Calculated properties

Task: estimate the DFT-LDA result for NiAgCu2 (space group P-3m1, No. 164).
Answer: average volume per atom 12 Å3/atom

Q: What does TPSS give for Sc2TaNbO8 (space group P2, No. 3) (-2.4% uniaxial strain along [100])?
A: The conduction-band effective mass is 2.00 mₑ.

Q: What does GGA-PBEsol give for VRuSi (space group F-43m, No. 216)?
A: The mean density of states in a window of roughly ±0.2 eV centred on EF is 1.484 states/eV per atom and the ⟨vF⟩ is 2.314 10⁵ m/s.

Task: estimate the GGA-PBEsol result for Rb4KNaAu2O2 (space group P4/mmm, No. 123) (-3% biaxial strain in the (001) plane).
Answer: computed band gap 0.2 eV

Q: What does PBE+D3(BJ) give for In3GaTe2Se2 (space group P3m1, No. 156) (+0.5% uniaxial strain along [1-100])?
A: The ΔE vs. the undeformed cell is 0.079 meV/atom and the axial stress under uniaxial loading (tensile positive) is 0.273 GPa.

Q: What does r²SCAN give for GaSn2 (space group Fm-3m) (remark: doubtful)?
A: The mean density of states in a window of roughly ±0.2 eV centred on EF is 0.574 states/eV per atom and the ⟨vF⟩ is 10.72 10⁵ m/s.

Q: What does GGA-PBEsol give for ScBSF4 (space group F-43m, No. 216)?
A: The average volume per atom is 11 Å3/atom.

Task: estimate the MACE-MPA-0 (machine-learned potential) result for CSi7 (space group Pm, No. 6).
Answer: average volume per atom 18 Å3/atom